Pd₆SiGe₂ in P-6
functional: RPBE
remark: doubtful: it includes the strain energy of another functional's geometry
ΔE_mix vs. P-62m Pd₂Ge and P-62m Pd₂Si: 4.400 meV per atom